DFT results

Q: What does rev-vdW-DF2 give for AlH3(ads) → AlH2(ads) + H(ads) on the Pt(111) surface (remark: this method puts whole depositions too far uphill; a bond is so stretched that an adsorbate may be little more than its pieces)?
A: The reaction energy for separately adsorbed reactants and products is -0.33 eV.

Task: estimate the rev-vdW-DF2//r2SCAN+rVV10 result for the etch step Cl(g) → Cl (on its neighbour Si), with none of the surface's bonds parted (the first reaction of Cl• near the C-Si back bond of (*Si)2(*SiCl)CCl; C in place of the reacting Si atom) on Si(100)-(2×1), with one Cl on each dimer atom (1.18 nm² cell) (remark: not checked against measurements; a structure isn't fully relaxed; its electronic state is in doubt; without the halogen atom's spin-orbit coupling).
Answer: energy of the product relative to the separated reactants -1.61 eV

Task: estimate the rev-vdW-DF2 result for the reaction SiHCl3* → SiHCl2* + Cl* on Si-terminated IrSi(011) (axes b < a < c) precovered with 2.5 CH2CHCH2 per nm² (1.57 nm² cell) (remark: not checked against measurements).
Answer: reaction energy for separately adsorbed reactants and products -0.98 eV

Q: What does r2SCAN+rVV10 give for the reaction I* + H* → HI(g) (recombinative desorption) at the two atoms of one dimer (Ge-I and Sn-H) on otherwise H-terminated Ge(001)-(2×1) (2.56 nm² cell) (remark: not checked against measurements)?
A: The overall reaction energy, products separated is 2.06 eV, the reaction energy, final state = products on the surface before desorption is 1.58 eV and the ΔE_des of the gaseous product is 0.47 eV.

Q: What does HSE06-D3(BJ)//r2SCAN+rVV10 give for the etch step *OH + *OH → *O + H2O(g) (H2O forming from OH and a neighbouring OH; once the site has reacted with 2 HCl) on bare tetragonal SrTiO3(001), TiO2-ended (1.21 nm² cell) (remark: not checked against measurements; the initial surface may have a lower form)?
A: The ΔE_rxn including desorption of the products is 1.99 eV and the ΔEr for forming the adsorbed products, before they desorb is 0.77 eV.

Q: What does optB88-vdW//rev-vdW-DF2 give for the decomposition of SiH4* to SiH3* + H* over Ni/Si-terminated NiSi(111) in the presence of coadsorbed PF3 (2.6 nm⁻²) (1.16 nm² cell) (remark: not checked against measurements)?
A: The reaction energy for separately adsorbed reactants and products is -1.31 eV.

Task: estimate the HSE06-D3(BJ)//r2SCAN+rVV10 result for the reaction O-H* + O-AlMeCl* → (O)2AlCl* + CH4 (later ligand exchange; following O-H* + AlMe2Cl → O-AlMeCl* + CH4; the grafted Al is bonded to one O and one OH of the surface) on hydroxyl-terminated hexagonal La2O3(0001) with a surface OH density of 10.0 nm⁻² (1.20 nm² cell) (remark: not checked against measurements).
Answer: overall reaction energy, products separated 0.56 eV, energy change of reaction to the separated products at the most favorable site identified -0.41 eV and reaction energy, final state = products on the surface before desorption 1.01 eV

Task: estimate the optB88-vdW//rev-vdW-DF2 result for the elementary step SiH2I2* → SiH2I* + I* on the Co/Si-terminated CoSi(100) surface precovered by 1.3 iPr-amd nm⁻² (1.56 nm² cell, iPr-amd: N,N'-diisopropylacetamidinate) (remark: not checked against measurements).
Answer: reaction energy for separately adsorbed reactants and products -0.93 eV

Task: estimate the rev-vdW-DF2 on r2SCAN+rVV10 geometries result for the reaction Y-O + NH3 → Y-NH2 + H-O of one molecule with one Y-O bond in amorphous Y2O3 (at one 2.12 Å bond picked for a low transition state, with the attacked Y bonded to 5 O, and the leaving O to 4 Y at angles of 96°, 98° and 160° to the bond) (remark: the same calculation in r2SCAN+rVV10 missed its lab check on reaction energies; a learned potential made the glass; other bonds change too; the search is unsure in glasses with a metal; the attacked bond doesn't fully break).
Answer: E(product) − E(empty glass) − E(free molecule) -0.29 eV

Q: What does ωB97M-V//r2SCAN+rVV10 give for the reaction O-AlMe(OiPr)* + H2O → O-Al(OH)(OiPr)* + CH4 (co-reactant's ligand exchange; following O-H* + AlMe2(OiPr) → O-AlMe(OiPr)* + CH4; the grafted Al is bonded to one O and one OH of the surface) on hydroxyl-covered α-Al2O3(0001) surface bearing 15.3 bridging OH groups nm⁻² (1.37 nm² cell) (remark: not checked against measurements)?
A: The overall reaction energy at the best site found, separated reactants to separated products is -1.72 eV.

Q: What does rev-vdW-DF2//r2SCAN+rVV10 give for the reaction As (adatom) + P (top layer) → As (top layer) + P (adatom) (an adatom's exchange into the top layer) on clean InP (110) (1.47 nm² cell) (remark: not checked against measurements)?
A: The energy change of the reaction is 0.13 eV.

Q: What does rev-vdW-DF2 give for the reaction CH3OH* → CH2OH* + H* on Ru(10-15) precovered with 2.4 Me-amd per nm² (1.69 nm² cell, Me-amd: N,N'-dimethylacetamidinate) (remark: not checked against measurements)?
A: The reaction energy for separately adsorbed reactants and products is -0.21 eV.

Task: estimate the r2SCAN+rVV10//rev-vdW-DF2 result for the elementary step MoO2Br2* + * → MoOBr2* + O* on Mo5Si3(110) with Si termination (remark: this method puts whole depositions too far uphill).
Answer: reaction energy for separately adsorbed reactants and products -1.10 eV

Q: What does rev-vdW-DF2//r2SCAN+rVV10 give for the ligand transfer F* + AlCl(CH3)2 → Cl* + AlF(CH3)2, which hands Cl to a top Al atom (originally bonded to 5 F; already with 2 Cl in place of as many F) on 5-coordinate surface site on α-AlF3(01-12) (1.92 nm² cell) (remark: not checked against measurements; other bonds change too; the ligand ends on another atom)?
A: The reaction energy from the separated reactants to the separated products is 0.53 eV and the energy change on desorption of the gaseous product is 1.15 eV.

Q: What does rev-vdW-DF2//r2SCAN+rVV10 give for the reaction O-H* + O-HfCl3* → (O)2HfCl2* + HCl (later ligand exchange; following O-H* + HfCl4 → O-HfCl3* + HCl; the grafted Hf is bonded to one O and one OH of the surface) on a-HfO2 surface, OH coverage 6.7 nm⁻² (1.19 nm² cell) (remark: not checked against measurements; may be largely strain; one patch of a glass that a learned potential made)?
A: The overall reaction energy, products separated is 1.05 eV, the reaction energy, final state = products on the surface before desorption is 0.65 eV and the ΔE_des of the gaseous product is 0.40 eV.

Task: estimate the rev-vdW-DF2 result for Cl loss from adsorbed CoCl2 to give CoCl* and Cl* on the Al/Co termination of CoAl(110) after preadsorption of 6.6 H atoms nm⁻² (0.91 nm² cell) (remark: this method puts whole depositions too far uphill).
Answer: reaction energy for separately adsorbed reactants and products -0.53 eV

Task: estimate the r2SCAN+rVV10 result for the reaction CH2CH(CH3)2* → H* + CH2C(CH3)2(g) (β-hydride elimination; the group's β H atom goes to the Ge atom that bore the alkyl) at the two atoms of one dimer (Ge-CH2CH(CH3)2 and Ge-H) on otherwise H-terminated Ge(001)-(2×1) (2.56 nm² cell) (remark: not checked against measurements).
Answer: overall reaction energy, products separated 1.40 eV, reaction energy, final state = products on the surface before desorption 1.15 eV and ΔE_des of the gaseous product 0.25 eV

Q: What does RPBE//rev-vdW-DF2 give for the elementary step AlH(CH3)2* + * → Al(CH3)2* + H* on NiAl(100) with Al termination (remark: this method puts whole depositions too far uphill)?
A: The reaction energy for separately adsorbed reactants and products is -0.17 eV.

Q: What does RPBE//rev-vdW-DF2 give for the reaction HF* + O* → OH* + F* on Al/Cu-terminated η2-CuAl(001) (axes b < c < a) (remark: not checked against measurements)?
A: The reaction energy for separately adsorbed reactants and products is -1.69 eV.

Task: estimate the r2SCAN+rVV10//rev-vdW-DF2 result for the reaction SiH2I2* → SiHI2* + H* on Si-terminated Mo3Si(110) precovered with 7.4 Br per nm² (1.35 nm² cell) (remark: not checked against measurements; the layer rearranges into a higher form than its reference, and a lower one may exist; an adsorbed state may be short-lived).
Answer: reaction energy for separately adsorbed reactants and products 0.74 eV

Q: What does r2SCAN+rVV10 give for the reaction Mg-O + HCl → Mg-Cl + H-O of one molecule with one Mg-O bond in non-crystalline MgSiO3 (lowest found in a search over such bonds) (remark: this method missed its lab check on reaction energies; a learned potential made the glass; the search is unsure in glasses with a metal; the attacked bond doesn't fully break)?
A: The E(product) − E(empty glass) − E(free molecule) is -1.76 eV.

Task: estimate the RPBE//rev-vdW-DF2 result for the reaction SiO* → O* + Si* on Si-terminated tetragonal MoSi2(112) precovered with 14.5 O per nm² (1.24 nm² cell) (remark: not checked against measurements; the surface itself rearranges; the layer rearranges into a higher form than its reference, and a lower one may exist; the layer has a lower arrangement that the search missed; may include a further rebuilding of the surface).
Answer: reaction energy for separately adsorbed reactants and products 0.24 eV

Q: What does r2SCAN+rVV10//rev-vdW-DF2 give for Al(CH3)3Cl* → Al(CH3)2Cl* + CH3* on Mo(321) (remark: this method puts whole depositions too far uphill)?
A: The reaction energy for separately adsorbed reactants and products is -1.55 eV.

Task: estimate the PBE0-D3(BJ) on r2SCAN+rVV10 geometries result for the reaction P-O + CH3OH → P-OCH3 + H-O of one molecule with one P-O bond in phosphosilicate glass with one P to eight Si (modelled as Si32P4O74) (at one 1.56 Å bond picked as typical, with the attacked P bonded to 4 O, and the leaving O to 1 P and 1 Si at an angle of 124° to the bond) (remark: the same calculation in r2SCAN+rVV10 missed its lab check on reaction energies; the glass is a bond-switching model; the search may have missed a lower form).
Answer: E(product) − E(empty glass) − E(free molecule) 1.28 eV